{"formula": "an intermediate of the gas-phase insertion MoOCl3 + SiF2 → MoO(SiClF2)Cl2", "case": "doublet, with both the old and the new bonds", "xc": "ωB97X-D3(BJ)", "distance between the Mo and Cl atoms whose bond is broken in the reaction [Å]": 2.60, "Mayer bond order for the molybdenum–chlorine bond that undergoes cleavage in the reaction": 0.46, "Mo–Si distance (bond formed in the reaction) [Å]": 2.45, "Mayer bond order of the new Mo–Si bond made by the reaction": 0.94, "Si–Cl distance (bond formed in the reaction) [Å]": 2.14, "Mayer bond order of the new Si–Cl bond made by the reaction": 0.89}
{"formula": "the gas-phase ligand exchange MoBr4 + SiCl4 → MoBr3Cl + SiBrCl3", "xc": "ωB97X-D3(BJ)", "r_Mo–Cl (new bond in product 1) [Å]": 2.22, "Mo-Cl Mayer BO (bond formed, product 1)": 1.13, "partial atomic charge (Hirshfeld) on Mo in product 1 [e]": 0.52, "length of the new silicon–bromine bond in the second reaction product [Å]": 2.18, "MBO(Si–Br) for the new bond in the second product": 1.25, "Hirshfeld charge at the Si center of the second product [e]": 0.32}
{"formula": "protonolysis reaction Mo(CH2CHCH2)4(g) + HCl(g) → Mo(CH2CHCH2)3Cl(g) + CH3CHCH2(g)", "xc": "ωB97X-D3(BJ)", "r_Mo–Cl (new bond in product 1) [Å]": 2.39, "Mo-Cl Mayer BO (bond formed, product 1)": 0.99, "partial atomic charge (Hirshfeld) on Mo in product 1 [e]": 0.54, "length of the new hydrogen–carbon bond in the second reaction product [Å]": 1.10, "MBO(H–C) for the new bond in the second product": 0.96}